DFT results

[DFT-LDA] chalcopyrite copper gallium disulfide [I-42d, No. 122], C_S center, 1 of 16 replaced: total spin moment ms of the cell = 0.050 μB, maximum atom-resolved spin moment = 0.022 μB
[DFT (PBEsol)] tetragonal AgCd2InSe4 [I-42m, No. 121], Zr_In center, 1 of 4 replaced (remark: doubtful): total spin moment ms of the cell = 0.185 μB, maximum atom-resolved spin moment = 0.098 μB
[r2SCAN+SOC] Ta4W3Mo4 [C2/m], (110) surface, 13.3 Å film: electronic density of states near the Fermi level (within about 0.2 eV) = 0.652 states/eV per atom
[MS1] orthorhombic nickel orthovanadate [Cmce, No. 64], Ti_V center, 1 of 4 replaced: total spin moment ms of the cell = 11 μB, maximum atom-resolved spin moment = 1.636 μB
[DFT (r2SCAN)] tetragonal TaCu3Zn2 [P4/mmm, No. 123], neutral H_i center, supercell size: 24 atoms: electronic density of states near the Fermi level (within about 0.4 eV) = 0.344 states/eV per atom
[DFT (r2SCAN)] trigonal Ta4WC2N3 [P3m1, No. 156], neutral C_i center, supercell size: 40 atoms: maximum displacement of a host atom from its unrelaxed position = 0.093 angstrom
[DFT-LDA] chalcopyrite copper aluminium diselenide, In_Al center, 1 of 8 replaced (remark: doubtful: it includes the strain energy of another functional's geometry): substitution energy E_sub = 0.98 eV
[rMS-RPBEl] monoclinic WSnS4 [Cm, No. 8], two-dimensional structure, 1 layer thick (remark: doubtful: it includes the strain energy of another functional's geometry): E_form = -0.19 eV per atom
[PET-OMAD-S (machine-learned potential)] tetragonal Mg5In2Ga [I4/mmm, No. 139]: c44 = 19.64 GPa, Poisson's ratio (Hill) = 0.310, polycrystalline longitudinal sound velocity = 4.004 km/s, polycrystalline transverse sound velocity = 2.101 km/s, elastic Debye temperature θD = 252.4 K
[N12-SX] monoclinic CaLaAgSe3(010) surface [P2_1/m, No. 11], t_film = 8.3 Å: calculated min. direct gap = 3.051 eV
[DFT (PBEsol)] tetragonal Rh5InAl4(101) surface [P4/mmm, No. 123], t_film = 8.7 Å: electronic density of states near the Fermi level (within about 0.2 eV) = 0.406 states/eV per atom
[hybrid DFT (HSE06)] orthorhombic Mg8Pd2Sn3(100) surface [Cmmm, No. 65], t_film = 13.0 Å (remark: doubtful): electronic density of states near the Fermi level (within about 0.2 eV) = 0.269 states/eV per atom
[hybrid DFT (HSE06)] wurtzite indium(III) nitride, Ta_In center, 1 of 18 replaced (remark: doubtful: it includes the strain energy of another functional's geometry): substitution energy E_sub = -1.52 eV
[DFT (r2SCAN)] hexagonal RhZn2Al6(10-10) surface [P-62m, No. 189], t_film = 12.3 Å: vacuum work function = 4.54 eV
[DFT-LDA] trigonal NbSn3S7Se [P3m1, No. 156], Bi_Sn center (site 3 of 3), 1 of 9 replaced (remark: doubtful: it includes the strain energy of another functional's geometry): substitution energy E_sub = 1.35 eV
[DFT (r2SCAN)] Ir2PdSi2 [P4/mbm]: lattice parameter a = 7.018 angstrom, lattice constant c = 2.776 angstrom
[DFT (PBEsol)] Ag5ZnSb [P4/mmm]: lattice parameter a = 4.026 angstrom, lattice constant c = 8.027 angstrom
[hybrid DFT (HSE06)] orthorhombic Hf2ZrNbN4 [Pmm2, No. 25], neutral Nb_Hf center (site 2 of 2), supercell size: 32 atoms: electronic density of states near the Fermi level (within about 0.4 eV) = 0.268 states/eV per atom
[DFT (PBEsol)] antiperovskite La3InO: electronic density of states near the Fermi level (within about 0.4 eV) = 0.693 states/eV per atom
[DFT (PBEsol)] LaOAt, sheet: ionization energy = 5.95 eV
[DFT-LDA] orthorhombic MgVO3 [Cmcm, No. 63]: calculated occupied-unoccupied gap = 0.674 eV
[DFT (PBEsol)] cubic TiW2Mn(110) surface [F-43m, No. 216], t_film = 4.3 Å: vacuum work function = 4.49 eV
[hybrid DFT (HSE06)] ScRhPtIn, thin (100)-oriented layer, slab thickness of about 11 Å: calculated energy band gap = 0.00 eV
[OFR2] D022 TaAl3 [I4/mmm], La substituting for Ta, 1 in 9: electronic density of states near the Fermi level (within about 0.4 eV) = 0.228 states/eV per atom